{"formula": "clean Cu(111)", "case": "surface Cu atom (bonded to 9 Cu, and to Zn of the adsorbate; level with the adsorbate-free surface's top heavy atom; one of 3 alike) beside reacted ZnEt2 (split into C2H5Zn (on Cu) and C2H5 (on Cu)), coverage 0.67 × 10¹⁴ cm⁻²", "xc": "r²SCAN+rVV10", "remark": "other products may be lower", "shortest Cu–Cu bond length [Å]": 2.49, "d_max(Cu–Cu) [Å]": 2.53, "Cu–Zn bond length to the adsorbate [Å]": 2.48}